First-principles data

Aluminum-site carbon (C_Al) in wurtzite AlN (P6₃mc, no. 186) (charge -2, spin 1/2, about Cs symmetry, nucleus: Al with 4 N at 1.88 to 1.95 Å, 3.15 Å from the atom with the most spin, mean of 2 alike) was studied in PBEsol on HSE06 geometries (remark: this charge is never the stable one; the isotropic part lacks core polarization), where its a_iso(²⁷Al) equals 51.5 MHz and its axial part b of the aluminum-27 hyperfine interaction (A∥ = A_iso + 2b) equals 2.80 MHz.
Within DD-PBE0 on HSE06 geometries, the complex formed by aluminum-site germanium and the oxygen vacancy (Ge_Al–V_O) in alpha-Al₂O₃ (R3̄c, no. 167) (charge -2, spin 1/2, about C1 symmetry, nucleus: Al with 5 O at 1.78 to 2.19 Å, 2.36 Å from the atom with the most spin) (remark: the isotropic part lacks core polarization) is found to have an a_iso(²⁷Al) of 98.5 MHz and an axial part b of the aluminum-27 hyperfine interaction (A∥ = A_iso + 2b) of 5.93 MHz.